Calculated properties

amorphous P5Te49Se46; r2SCAN with HSE06's shift (remark: a learned potential made the glass; this method failed a lab check: Tauc gap, between like materials); calculated Tauc band gap 0.658 eV
amorphous Hf$_{0.78}$La$_{0.12}$Lu$_{0.1}$O$_{0.756}$N$_{0.756}$; r2SCAN with HSE06's shift (remark: a learned potential made the glass); calculated Tauc band gap 3.05 eV; index of refraction at 633 nm 2.470
amorphous Ge50Si10Se40; r2SCAN+rVV10 (remark: a learned potential made the glass); mass density ρm 4.552 g/cc; modulus of elasticity 42.1 GPa; CN_avg 3.19; bond length averaged over all bonds 2.438 Å; formation energy per atom -0.0834 eV per atom
a-Si35.4B1.9O40.8N21.9; r2SCAN+rVV10 (remark: a learned potential made the glass); mass density ρm 2.546 g/cc; modulus of elasticity 123 GPa; mean cationic coordination number ⟨CN⟩ 3.93; bond length averaged over all bonds 1.664 Å; formation energy per atom -2.15 eV per atom
a-Si15.5Y13.3Al8.1O63.1; hybrid DFT (HSE06) (remark: a learned potential made the glass); calculated band gap including tail states 5.65 eV
a-SiB1.4C17.6 (density 3.206 g/cm³); r2SCAN+rVV10 (remark: a learned potential made the glass); modulus of elasticity 657 GPa; CN_avg 3.91; bond length averaged over all bonds 1.587 Å; formation energy per atom 0.577 eV per atom; hydrostatic stress (compression positive) 13 GPa
a-La28.6Zr7.6Hf1.9O61.9; DFT (r2SCAN) (remark: a learned potential made the glass); ε(0) 27.1
amorphous Ti69Hf15La5Te11 oxide; r2SCAN+rVV10 (remark: a learned potential made the glass); mass density ρm 5.117 g/cc; modulus of elasticity 112 GPa; mean cationic coordination number ⟨CN⟩ 5.67; bond length averaged over all bonds 2.012 Å; formation energy per atom -3.15 eV per atom
amorphous antimony-selenium-sulfur (26 at.% Sb, 52 at.% Se and 22 at.% S); r2SCAN+rVV10 (remark: a learned potential made the glass); mass density ρm 4.466 g/cc; modulus of elasticity 16.9 GPa; bond length averaged over all bonds 2.507 Å; formation energy per atom -0.0722 eV per atom
amorphous silver-arsenic-antimony-selenium (15 at.% Ag, 15 at.% As, 20 at.% Sb and 50 at.% Se); DFT (r2SCAN) (remark: a learned potential made the glass); ε(0) 20.6
a-Si21.7Al10.3Y6.1O49.5N12.4; r2SCAN+rVV10 (remark: a learned potential made the glass); mass density ρm 3.235 g/cc; modulus of elasticity 123 GPa; mean cationic coordination number ⟨CN⟩ 4.46; bond length averaged over all bonds 1.855 Å; formation energy per atom -2.76 eV per atom
amorphous silicon-carbon-oxygen-hydrogen (17 at.% Si, 27 at.% C, 6 at.% O and 50 at.% H, density 2.084 g/cm³); DFT (r2SCAN) (remark: a learned potential made the glass); ε(0) 5.35
a-Si23.7Al15.2O42.8N18.3; DFT (r2SCAN) (remark: a learned potential made the glass); ε(0) 6.65
amorphous germanium-tellurium-selenium (24 at.% Ge, 45.6 at.% Te and 30.4 at.% Se); r2SCAN+D3 (remark: a learned potential made the glass); formation energy per atom -0.0356 eV per atom
amorphous germanium-selenium-sulfur (26 at.% Ge, 52 at.% Se and 22 at.% S); r2SCAN+rVV10 (remark: a learned potential made the glass); mass density ρm 3.666 g/cc; modulus of elasticity 12.9 GPa; CN_avg 2.52; bond length averaged over all bonds 2.326 Å; formation energy per atom -0.167 eV per atom
amorphous W74Ni26; DFT (r2SCAN) (remark: a learned potential made the glass); mass density ρm 16.95 g/cc; CN_avg 12.6; bond length averaged over all bonds 2.777 Å; formation energy per atom 0.310 eV per atom
a-La19.2Hf13.5Pb5.8O61.5; DFT (r2SCAN) (remark: a learned potential made the glass); ε(0) 23.2
a-Si36.7O43N20.3; DFT (r2SCAN) (remark: a learned potential made the glass); ε(0) 5.41
a-Si20.4Li12.2B8.2O59.2; r2SCAN+rVV10 (remark: a learned potential made the glass); mass density ρm 2.296 g/cc; modulus of elasticity 61.3 GPa; mean cationic coordination number ⟨CN⟩ 3.78; bond length averaged over all bonds 1.697 Å; formation energy per atom -2.77 eV per atom
a-Bi28.7Pb8.6Te3.7O59; r2SCAN with HSE06's shift (remark: a learned potential made the glass); calculated Tauc band gap 3.04 eV; index of refraction at 633 nm 2.307
iron-silicon-boron amorphous alloy (85 at.% Fe, 5 at.% Si and 10 at.% B); DFT (r2SCAN) (remark: a learned potential made the glass); mass density ρm 7.332 g/cc; CN_avg 12.4; bond length averaged over all bonds 2.523 Å; formation energy per atom 0.0443 eV per atom
a-GeTe3; DFT (r2SCAN) (remark: a learned potential made the glass); ε(0) 34.1
a-In16.9Ge10.2W6.8O66.1; DFT (r2SCAN) (remark: a learned potential made the glass); ε(0) 14.9
amorphous germanium-tellurium (27 at.% Ge and 73 at.% Te); r2SCAN with HSE06's shift (remark: a learned potential made the glass); index of refraction at 1550 nm 4.299